Simulation summary

We ran DD-r2SCANH with spin-orbit coupling on LaMoN₃ [R3c, #161] and found that its excess of the least direct gap over the band gap by DD-r2SCANH is 0.34 eV.
When CsCu₃S₂ [P3̄m1, #164] is calculated with DD-r2SCANH with spin-orbit coupling, the excess of the least direct gap over the band gap by DD-r2SCANH is 0.37 eV.
When Cs₃S₄Ta [Pnma, #62] is calculated with DD-r2SCANH with spin-orbit coupling, the excess of the least direct gap over the band gap by DD-r2SCANH is 0.00 eV.
When caesium perbromate [I4₁/amd, #141] is calculated with DD-r2SCANH with spin-orbit coupling, the excess of the least direct gap over the band gap by DD-r2SCANH is 0.00 eV.
When LaSSe [P2₁/c, #14] is calculated with DD-r2SCANH with spin-orbit coupling, the excess of the least direct gap over the band gap by DD-r2SCANH is 1.25 eV.
We ran DD-r2SCANH with spin-orbit coupling on CuNbN2 [R-3m] and found that its excess of the least direct gap over the band gap by DD-r2SCANH is 0.32 eV.
When F₂O₃Si₂ [I4̄2d, #122] is calculated with DD-r2SCANH, the excess of the least direct gap over the band gap by DD-r2SCANH is 0.00 eV.
We ran DD-r2SCANH with spin-orbit coupling on Ag₂NaO₄P [I4̄2m, #121] and found that its excess of the least direct gap over the band gap by DD-r2SCANH is 0.29 eV.